First-principles data

Crystal & Symmetry & System & Theory & Remark & Result \\
\hline
sinoite (Si2N2O) & - & - & GW (G₀W₀@PBE) & - & calculated lowest direct bandgap 6.976 eV \\
GeSiO4 & Cc & - & revTPSS & - & calculated band gap 4.50 eV \\
MoWN2 & P3m1 & - & RPBE & - & density of electronic states g(E) within roughly 0.2 eV on either side of the Fermi level 0.354 states/eV per atom \\
BiLiO3 & R-3c & (0001) plane strained biaxially by -2% & MACE-MPA-0 (machine-learned potential) & - & average volume per atom 12.2 A^3/atom \\
AlSc2YN4 & R3m & - & r2SCAN meta-GGA & - & ΔEf -1.82 eV/atom \\
CuBO2 & P21/c & - & SevenNet-0 (machine-learned potential) & - & ΔEf -1.59 eV/atom \\
In3GaP4 & P-43m & -1.2% uniaxial strain along [110] & DFT (PBEsol) & without LO-TO splitting & maximum zone-center phonon frequency (no LO-TO splitting) 331 1/cm \\
WNbSe4 & P-6m2 & ε_biax = +3.6% in the (0001) plane, all other strains zero & DFT-LDA & - & calculated band gap 0.00 eV \\
Sn2S3Se & Ima2 & (001) plane strained biaxially by +1% & DFT (PBE) & - & unit-cell parameter a 7.682 Å; b-axis lattice constant 10.75 Å; lattice constant c 7.442 Å; volumetric mass density 4.460 g/cc; average nearest-neighbour interatomic distance 2.626 Å; minimum first-shell coordination distance d_min of Sn 2.597 Å \\
Zn5CdO6 & P3m1 & under 4 GPa & DFT (PBE) & - & unit-cell parameter a 3.293 Å; lattice constant c 16.23 Å; volumetric mass density 5.832 g/cc; average nearest-neighbour interatomic distance 1.994 Å; minimum first-shell coordination distance d_min of Cd 2.155 Å; longest Cd–neighbour distance in the first coordination sphere 2.217 Å \\
Ru2BaSrO6 & Fm-3m & under 2 GPa & AM05 & - & net magnetic moment μ 0.23 Bohr magnetons per atom \\
Pt3PdZr4Si4 & Pm & - & SevenNet-l3i5 (machine-learned potential) & - & bulk modulus K 174 GPa \\